Computed values

Within HSEsol, RuRhPtAl<sub>3</sub>(010) in Amm2, #38 (4.2 Å slab) is found to have a density of states within about 0.2 eV of the Fermi energy of 0.416 states/eV per atom. The (101) surface of MoSi2-type Ti2Pd in I4/mmm (14.7 Å film) was studied in BLYP, where its density of states within about 0.2 eV of the Fermi energy equals 0.966 states/eV per atom. ZrTa<sub>3</sub>Al<sub>2</sub>C<sub>2</sub>(11-20) in P3m1, #156 (7.8 Å slab) was studied in DFT-HSE06, where its density of states within about 0.2 eV of the Fermi energy equals 0.359 states/eV per atom. The (11-20) surface of AuSnAs in P3m1 (3.9 Å film) was studied in DFT-HSE06, where its density of states within about 0.2 eV of the Fermi energy equals 0.531 states/eV per atom. Within DFT-r2SCAN, Co<sub>2</sub>AgAl<sub>3</sub> in P4/mmm, #123 is found to have a density of states within about 0.2 eV of the Fermi energy of 0.493 states/eV per atom. LaCoSi<sub>3</sub>(100) in I4mm, #107 (8.3 Å slab) was studied in MVS, where its density of states within about 0.2 eV of the Fermi energy equals 0.498 states/eV per atom. IrBiO<sub>4</sub>(001) in P2<sub>1</sub>/c, #14 (11.0 Å slab) was studied in vdW-DF-cx, where its density of states within about 0.2 eV of the Fermi energy equals 0.594 states/eV per atom. Pt<sub>2</sub>CuIn<sub>4</sub>(10-11) in R-3m, #166 (7.4 Å slab) was studied in DFT (LDA), where its density of states within about 0.2 eV of the Fermi energy equals 0.428 states/eV per atom. The (110) surface of VNiGa in I4mm (11.3 Å film) was studied in vdW-DF3-opt1, where its density of states within about 0.2 eV of the Fermi energy equals 0.906 states/eV per atom. A slab model of the (0001) surface of Ti<sub>3</sub>Mo<sub>2</sub> (parent-cubic {111} orientation, thickness of about 9 Å, with replacement of the outermost titanium by vanadium) was studied in DFT (LDA), where its density of states within about 0.2 eV of the Fermi energy equals 1.483 states/eV per atom, its max. atomic spin moment m<sub>s</sub> equals 0.000 μ_B and its spin polarization around the Fermi energy equals -2.23 %. Mg<sub>3</sub>MnO<sub>4</sub>(100) in I4/mmm, #139 (8.5 Å slab) was studied in DFT-PBEsol (remark: not the ground state), where its density of states within about 0.2 eV of the Fermi energy equals 0.042 states/eV per atom, its spin polarization around the Fermi energy equals 93.72 % and its max. atomic spin moment m<sub>s</sub> equals 4.203 μ_B. Within vdW-DF, Sc<sub>4</sub>ZrRh<sub>5</sub>(101) in P4/mmm, #123 (12.4 Å slab) is found to have a density of states within about 0.2 eV of the Fermi energy of 0.693 states/eV per atom.